First-principles data

[r²SCAN] amorphous Ga₂O₃ (a-Ga₂O₃), Ga atom (neighbours O at 1.84, 1.89, 1.93, 2.03 and 2.07 Å; nearest metal Ga at 2.91 Å; 5.22 Å from the defect) at an O vacancy (charge +1; the missing O was bonded to 3 Ga; nearest metals Ga at 1.9 Å, Ga at 2.2 Å, Ga at 2.6 Å, Ga at 2.7 Å and Ga at 2.9 Å) (remark: not checked against measurements; a learned potential made the glass; this method's Ga and In couplings were 30 to 70% too small in two measured radicals; the isotropic part lacks core polarization; this form is never the stable one in HSE06): a_iso for ⁶⁹Ga = 53.7 MHz, ⁶⁹Ga principal HFCC (smallest in magnitude) = 52.6 MHz, intermediate-magnitude principal value of the ⁶⁹Ga hyperfine tensor = 52.8 MHz, ⁶⁹Ga hyperfine coupling A_zz (largest-magnitude principal value) = 55.6 MHz